| crystal | symmetry | case | method | remark | E_surf [J/m^2] |
|---|---|---|---|---|---|
| AsCoTe(001) slab | P2_13, No. 198 | 5.9 Å film | DFT-LDA | doubtful: it includes the strain energy of another functional's geometry | 0.99 |
| Cu4Zn5(100) slab | I4/mmm, No. 139 | 7.9 Å film | AM05 | - | 2.17 |